Compound, Space group, Functional, Resistivity ρ at 300 K [μΩ·cm]
V2P, Pnma, DFT (r2SCAN), 47.0